{"formula": "Ag3InI6", "sg": "P21", "xc": "r²SCAN+rVV10", "formation energy [eV per atom]": -0.38}
{"formula": "Ba3Sc2MoO9", "sg": "P-3m1, no. 164", "xc": "r2SCAN", "formation energy [eV per atom]": -3.25}
{"formula": "MgAl2O4 spinel", "sg": "Fd-3m", "xc": "r²SCAN+U", "formation energy [eV per atom]": -3.34, "measured": "formation enthalpy -549.5 kcal/mol (spinel, 298.15 K, activity-corrected Al-Mg melt equilibrium)"}
{"formula": "HgCd5O6", "sg": "C2/m, no. 12", "xc": "r²SCANh", "formation energy [eV per atom]": -1.07}
{"formula": "Sr2Ni9Sb", "sg": "Cmmm, no. 65", "xc": "r2SCAN", "formation energy [eV per atom]": -0.07}
{"formula": "NaMgP", "sg": "P4/nmm, no. 129", "xc": "r2SCAN", "formation energy [eV per atom]": -0.77}
{"formula": "SrCa(O2)2", "sg": "C2/m, no. 12", "xc": "r2SCAN", "formation energy [eV per atom]": -2.08}
{"formula": "zinc-blende PtN", "xc": "r2SCAN", "formation energy [eV per atom]": 1.16}
{"formula": "InNb3O9", "sg": "P2_1, no. 4", "xc": "r²SCAN+rVV10", "formation energy [eV per atom]": -2.71}
{"formula": "Cu2HgSiSe3S", "sg": "Cm, no. 8", "xc": "r2SCAN", "formation energy [eV per atom]": -0.39}
{"formula": "LuPd2Ge", "sg": "Pnma, no. 62", "xc": "r2SCAN", "formation energy [eV per atom]": -0.91}
{"formula": "YHfZr2N4", "sg": "R3m, no. 160", "xc": "r2SCAN", "formation energy [eV per atom]": -1.95}